First-principles data

Within DFT (PBEsol), TiSiO4 [#31] (remark: without LO-TO splitting) is found to have an ω_max(Γ) of 885 cm-1.
WO3 [#113] (+0.5% uniaxial strain along [110]) was studied in MACE-MPA-0 (machine-learned potential) (remark: without LO-TO splitting), where its ω_max(Γ) equals 973 cm-1.
Experiment gives unstrained BeO (bromellite, P63mc) a highest zone-centre phonon of 1097 cm⁻¹ (Raman). Within DFT (PBE), zinc-blende BeO (-0.8% biaxial strain in the (111) plane) (remark: without LO-TO splitting) is found to have an ω_max(Γ) of 715 cm-1.
Within DFT (PBEsol), NaCrSe2 [#166] (+3% shear strain between [0001] and [1-100]) (remark: without LO-TO splitting) is found to have an ω_max(Γ) of 266 cm-1.